DFT results

r²SCAN predicts that CsCu5S3 (Pmma) has a hole effective mass along the b axis of 0.24 mₑ and an a-axis hole effective mass of 3.8 mₑ.
r²SCAN predicts that SmCoGa4 (Cmcm) has a G of 55.1 GPa, a Young's modulus of 139 GPa, a Poisson's ratio ν of 0.26, a ρ of 7.89 g cm⁻³, a bulk modulus under hydrostatic loading of 96.1 GPa and a universal anisotropy index A^U of 0.17.
r²SCAN+rVV10 predicts that SrTeSe<sub>2</sub> (Cmc2<sub>1</sub>) has a principal EFG component V<sub>zz</sub> at the Sr site of 3.15 ×10²¹ V/m², a Sr-site field-gradient asymmetry parameter of 0.34, a magnitude of the Sr quadrupole coupling constant of 23.2 MHz, a highest nuclear quadrupole resonance frequency of strontium of 3.83 MHz, a principal EFG component V<sub>zz</sub> at the Te site of -94.7 ×10²¹ V/m² and a Te-site field-gradient asymmetry parameter of 0.24.
r²SCAN predicts that Ni<sub>3</sub>CrAs<sub>4</sub> (P2/m) (remark: metallic, and in good metals electrons carry most of the heat) has a B/G of 2.29, a compressional wave velocity of 5.24 km s⁻¹, a transverse wave speed c<sub>T</sub> of 2.75 km s⁻¹, a Debye velocity of 3.08 km s⁻¹, a Θ<sub>D</sub> of 374 K and an amorphous limit of the lattice thermal conductivity of 1.0 W m⁻¹ K⁻¹.
r²SCAN gives CaGdGa3O7 (Cmm2) an average QTAIM atomic volume of Ca of 12.9 Å³, an average QTAIM atomic volume of Gd of 15.2 Å³, an average QTAIM atomic volume of Ga of 8.8 Å³ and an average QTAIM atomic volume of O of 15.2 Å³.
r²SCAN predicts that SrCu4SbP2 (P4/mmm) has a Sr 4d projected DOS at the Fermi level (states/eV per Sr atom) of 0.12, a Cu 3d projected DOS at the Fermi level (states/eV per Cu atom) of 0.15, a Sb 5s projected DOS at the Fermi level (states/eV per Sb atom) of 0.029, a Sb 5p projected DOS at the Fermi level (states/eV per Sb atom) of 0.60 and a P 3p projected DOS at the Fermi level (states/eV per P atom) of 0.42.
r²SCAN gives Ga<sub>12</sub>AuY<sub>4</sub> (Im-3m) a color coordinate L* of 86, a CIELAB a* of -1, a CIE 1976 b* coordinate of 0.00 and a chroma in the CIE L*a*b* colour space of 1.
r²SCAN predicts that ZrCo2Ga3 (P6/mmm) has a Co–Ga nearest-neighbor distance of 2.44 Å and a Zr–Co nearest-neighbor distance of 2.90 Å.
r²SCAN+rVV10 shifted to the HSE06 gap gives ErPbTlCl<sub>6</sub> (P-31c) an ordinary refractive index at 589 nm of 1.93 and an index of refraction along c at a wavelength of 589 nm of 1.88.
r²SCAN gives Al<sub>2</sub>MgBa<sub>2</sub> (C2/m) an electron occupation of the 5p subshell per barium atom of 6.0, an occupied Ba 5p band centre relative to E<sub>F</sub> of -14.03 eV, an electron occupation of the 3p subshell per aluminum atom of 3.1 and an occupied Al 3p band centre relative to E<sub>F</sub> of -1.34 eV.
r²SCAN gives Zn<sub>2</sub>CoY (Cmcm) a C44 of 41.0 GPa, a C55 of 79.0 GPa and a C66 of 37.9 GPa.
r²SCAN predicts that Mn2Fe (C2/c) has an average partial charge on manganese by Bader partitioning of 0.15 e and an average partial charge on iron by Bader partitioning of -0.30 e.
r²SCAN predicts that Ti4NiRh3 (P4/mmm) has an ε<sub>1</sub> at 633 nm of 0.48 and an imaginary permittivity ε″ at 633 nm of 14.
r²SCAN gives Nb4AuC2S (P-6m2) a Nb 4d projected DOS at the Fermi level (states/eV per Nb atom) of 0.57, an Au 5d projected DOS at the Fermi level (states/eV per Au atom) of 0.14, a C 2p projected DOS at the Fermi level (states/eV per C atom) of 0.071 and a S 3p projected DOS at the Fermi level (states/eV per S atom) of 0.10.
r²SCAN predicts that Ga<sub>2</sub>Pt<sub>2</sub>Sr (P4/nmm) has a formation energy per atom of -0.9 eV per atom.
r²SCAN predicts that Rh<sub>2</sub>MnNa<sub>2</sub>S<sub>6</sub> (C2/m) has a calculated electronic band gap of 0.9 eV.